Simulation summary

According to r2SCAN on r2SCAN+rVV10 geometries, the reaction Si-O + NH3 → Si-NH2 + H-O of one molecule with one Si-O bond in glassy SiO2 of low density (minimum encountered when sampling such bonds) (remark: barely checked against measurements; the glass is a bond-switching model; probably about 0.2 eV too low, to judge by coupled cluster on molecules) has a barrier height ΔE‡ relative to the infinitely separated molecule and glass of 0.76 eV.